transition-state theory on rev-vdW-DF2//r2SCAN+rVV10 (no better than guessing on published processes) gives the initial uptake of Hf(NO3)4 after the inhibitor acetylacetone (enol) (100 Pa; a layer with a one-molecule gap in each cell wherever it stays) on W(110) (clean) vs. a-SiO$_{2}$ (4.1 OH nm⁻²) (gas-phase precursor at a pressure of 10 Pa) (remark: this method missed its lab check on sticking probabilities; first steps on ideal surfaces, not a film's selectivity; one patch of a glass that a learned potential made; the slab has a lower form; this approach missed its lab check on selectivity; uptake on W(110) may be too high) a log10 of the uptake rate ratio of W(110) to SiO$_{2}$ at 150 °C of 4.7, a log10 of the uptake rate ratio of W(110) to SiO$_{2}$ at 250 °C of 5.0 and a log10 of the uptake rate ratio of W(110) to SiO$_{2}$ at 350 °C of 5.2.